Calculations on V$_{3}$Sb on top of Si(001) with r2SCAN with HSE06 band edges (remark: this method failed its lab check) yield a Schottky barrier to the conduction band of 0.62 eV and a Schottky barrier to the valence band of 0.50 eV.

With r2SCAN+rVV10 with HSE06 band edges, we obtain for monoclinic TiO(20$\bar{1}$)/orthorhombic BaTiO$_{3}$(100) (remark: this method failed a lab check: a barrier's change between two metals on one substrate) a Schottky barrier to the conduction band of 0.35 eV and a Schottky barrier to the valence band of 3.16 eV.

With r2SCAN+rVV10 with HSE06 band edges, we obtain for Pd(111) on Ta2O5(111) (B-type pentoxide structure) a Schottky barrier to the conduction band of 1.72 eV.

Calculations on Ta$_{5}$Si$_{3}$ on top of Si(001), with interfacial W with r2SCAN with HSE06 band edges (remark: this method failed its lab check) yield a Schottky barrier to the conduction band of 0.44 eV and a Schottky barrier to the valence band of 0.68 eV.

Calculations on P63/mcm Sc5Si3(10-10) on Pbam PbZrO3(100) with r2SCAN+rVV10 with HSE06 band edges (remark: this method failed a lab check: a barrier's change between two metals on one substrate) yield a Schottky barrier to the conduction band of 1.17 eV and a Schottky barrier to the valence band of 2.36 eV.

With r2SCAN with HSE06 band edges, we obtain for Sc$_{5}$Si$_{3}$ on top of Si(001), with interfacial Hf (remark: this method failed its lab check) a Schottky barrier to the conduction band of 0.15 eV and a Schottky barrier to the valence band of 0.97 eV.

Calculations on orthorhombic TiGe$_{2}$(111)/cubic HfO$_{2}$(110) with r2SCAN+rVV10 with HSE06 band edges (remark: this method failed a lab check: a barrier's change between two metals on one substrate) yield a Schottky barrier to the conduction band of 1.77 eV and a Schottky barrier to the valence band of 3.66 eV.

Calculations on Ni2Si on GaSb(001) with r2SCAN with HSE06 band edges (remark: this method failed a lab check: a barrier's change between two contacts on one III–V crystal; this method failed a lab check: a barrier's change between two nitrides or other such compounds on Si or Ge) yield a Schottky barrier to the conduction band of 0.43 eV and a Schottky barrier to the valence band of 0.10 eV.

Calculations on hexagonal Ta$_{2}$GaC(0001)/rhombohedral RbNdS$_{2}$(0001) with r2SCAN+rVV10 with HSE06 band edges (remark: this method failed a lab check: a barrier's change between two metals on one substrate; 4f levels left out) yield a Schottky barrier to the conduction band of 2.75 eV and a Schottky barrier to the valence band of 0.32 eV.

With r2SCAN+rVV10 with HSE06 band edges, we obtain for CsCl-type NdZn(100)/α-SrTa$_{2}$O$_{6}$(001) (remark: this method failed a lab check: a barrier's change between two metals on one substrate; 4f levels left out) a Schottky barrier to the conduction band of 0.19 eV and a Schottky barrier to the valence band of 4.61 eV.

Calculations on D03 Fe$_{3}$Al(110)/tetragonal AlGaAs$_{2}$(100) [zincblende (110)] with r2SCAN+rVV10 with HSE06 band edges (remark: this method failed a lab check: a barrier's change between two metals on one substrate) yield a Schottky barrier to the conduction band of 0.56 eV and a Schottky barrier to the valence band of 1.19 eV.

Calculations on TaMoN on β-Ga2O3(001) with r2SCAN with HSE06 band edges (remark: this method failed its lab check) yield a Schottky barrier to the conduction band of -0.05 eV and a Schottky barrier to the valence band of 4.24 eV.

Calculations on Ca(111) on ZrO2(001) (tetragonal zirconia structure) with r2SCAN+rVV10 with HSE06 band edges yield a Schottky barrier to the conduction band of 0.64 eV.

With r2SCAN with HSE06 band edges, we obtain for Fe$_{3}$Si on top of diamond(110) (remark: this method failed its lab check) a Schottky barrier to the conduction band of 4.08 eV and a Schottky barrier to the valence band of 1.22 eV.

With r2SCAN+rVV10 with HSE06 band edges, we obtain for Pd(111)/La-ended La$_{2}$SiO$_{5}$(010) (X1 oxyorthosilicate structure) a Schottky barrier to the conduction band of 3.20 eV.

With r2SCAN with HSE06 band edges, we obtain for NiGa on top of Ge(111) (remark: this method failed its lab check) a Schottky barrier to the conduction band of 0.53 eV and a Schottky barrier to the valence band of 0.13 eV.

Calculations on orthorhombic NiGe(011)/tetragonal Li$_{2}$CN$_{2}$(101) with r2SCAN+rVV10 with HSE06 band edges (remark: this method failed a lab check: a barrier's change between two metals on one substrate) yield a Schottky barrier to the conduction band of 2.50 eV and a Schottky barrier to the valence band of 2.42 eV.

Calculations on Ir(111)/Ca-ended CaTiO$_{3}$(010) (orthorhombic perovskite structure) with r2SCAN+rVV10 with HSE06 band edges yield a Schottky barrier to the conduction band of 1.62 eV.

With r2SCAN with hybrid band edges, we obtain for amorphous B0.5Ti0.5O1.07N0.46 on SiGe3 (remark: a learned potential made the glass; this method failed its lab check) a conduction-band offset ΔE$_{c}$ (insulator relative to the semiconductor) of 1.138 eV and a valence-band offset ΔE$_{v}$ (barrier for holes) of 2.112 eV.

With r2SCAN+rVV10 with HSE06 band edges, we obtain for Pt(001)/BAs(110) (zinc blende structure) a Schottky barrier to the conduction band of 1.50 eV.

Calculations on Cu(001) on YF3(111) (β-YF3 structure) with r2SCAN+rVV10 with HSE06 band edges yield a Schottky barrier to the conduction band of 3.95 eV.

With r2SCAN+rVV10 with HSE06 band edges, we obtain for monoclinic Ta$_{6}$S(10$\bar{1}$)/ferroelectric orthorhombic HfO$_{2}$(100) (remark: this method failed a lab check: a barrier's change between two metals on one substrate) a Schottky barrier to the conduction band of 1.54 eV and a Schottky barrier to the valence band of 4.50 eV.

With r2SCAN with HSE06 band edges, we obtain for PdIn on GaAs(001) (remark: this method failed a lab check: a barrier's change between two contacts on one III–V crystal; this method failed a lab check: a barrier's change between two nitrides or other such compounds on Si or Ge) a Schottky barrier to the conduction band of 0.70 eV and a Schottky barrier to the valence band of 0.52 eV.

Calculations on Ta$_{2}$Co on top of AlGaN$_{2}$(0001) with r2SCAN with HSE06 band edges (remark: this method failed its lab check) yield a Schottky barrier to the conduction band of 0.75 eV and a Schottky barrier to the valence band of 3.44 eV.

With r2SCAN with HSE06 band edges, we obtain for TiS on top of AlN(10$\bar{1}$0) (remark: this method failed its lab check) a Schottky barrier to the conduction band of 2.68 eV and a Schottky barrier to the valence band of 2.92 eV.

Calculations on Re on top of CdTe(001) with r2SCAN with HSE06 band edges (remark: this method failed a lab check: a barrier's change between two contacts on one III–V crystal; this method failed a lab check: a barrier's change between two nitrides or other such compounds on Si or Ge) yield a Schottky barrier to the conduction band of 0.69 eV and a Schottky barrier to the valence band of 0.55 eV.

Calculations on TaSi2 on Si(001), with segregated Hf with r2SCAN with HSE06 band edges (remark: this method failed its lab check) yield a Schottky barrier to the conduction band of 0.58 eV and a Schottky barrier to the valence band of 0.54 eV.

With r2SCAN+rVV10 with HSE06 band edges, we obtain for cubic TiW(100) [bcc (100)]/tetragonal HgCdTe$_{2}$(001) [zincblende (100)] (remark: this method failed a lab check: a barrier's change between two metals on one substrate) a Schottky barrier to the conduction band of -0.62 eV and a Schottky barrier to the valence band of 1.05 eV.

Calculations on Ti dopant on the interfacial Mo site of the MoSi$_{2}$(110)/Si(001) contact (1.12×10¹⁴ per cm²) with HSE (remark: another sort of site lies lower; an idealized interface; the same calculation in r2SCAN failed its lab check) yield an n-type SBH of 0.76 eV and a valence-band Schottky barrier of 0.39 eV.

Calculations on P6422 TaSi2(0001) on Fm-3m TmN(100) with r2SCAN+rVV10 with HSE06 band edges (remark: this method failed a lab check: a barrier's change between two metals on one substrate; 4f levels left out) yield a Schottky barrier to the conduction band of -0.24 eV and a Schottky barrier to the valence band of 1.17 eV.

With r2SCAN with HSE06 band edges, we obtain for Ni on top of AlN(0001) (remark: this method failed its lab check) a Schottky barrier to the conduction band of 3.09 eV and a Schottky barrier to the valence band of 2.51 eV.

With r2SCAN+rVV10 with HSE06 band edges, we obtain for orthorhombic TiSi(001)/trigonal SnS$_{2}$(0001) (remark: this method failed a lab check: a barrier's change between two metals on one substrate) a Schottky barrier to the conduction band of 0.44 eV and a Schottky barrier to the valence band of 1.85 eV.